First-principles data

Calculations on a vacancy on the silicon sublattice (VSi) in monoclinic Cu2ZnSiTe2S2 [C2, #5] with r²SCAN with HSE06 band edges yield a no. of unpaired electrons for defect charge +2 of 0.00, a no. of unpaired electrons for defect charge +1 of 1, a no. of unpaired electrons for defect charge 0 of 0.00, a no. of unpaired electrons for defect charge -1 of 3, a no. of unpaired electrons for defect charge -2 of 2 and a no. of unpaired electrons for defect charge -3 of 1.
Calculations on O vacancy in 2H-CuScO2 [P63/mmc] with r²SCAN with HSE06 band edges (remark: further charges may be stable) yield a no. of unpaired electrons for defect charge +2 of 0.00, a no. of unpaired electrons for defect charge +1 of 1 and a no. of unpaired electrons for defect charge 0 of 0.00.
With r²SCAN with HSE06 band edges, we obtain for a germanium-on-scandium antisite (GeSc) in tetragonal ScGeSbO6 [P4_2nm, #102] (remark: further charges may be stable) a no. of unpaired electrons for defect charge +1 of 0.00 and a no. of unpaired electrons for defect charge 0 of 1.
With r²SCAN with HSE06 band edges, we obtain for interstitial Cu in γ-TeO2 [P212121] a no. of unpaired electrons for defect charge +3 of 0.00, a no. of unpaired electrons for defect charge +2 of 1, a no. of unpaired electrons for defect charge +1 of 0.00 and a no. of unpaired electrons for defect charge -1 of 0.00.